Calculated properties

MS-PBEl predicts that monoclinic Pb4Cd2TeSSe4 [#5] has an energy of mixing ΔE_mix (reference states: Pb2CdSSe2 and Pb2CdTeSe2, both in space group Imm2) of -0.183 meV per atom.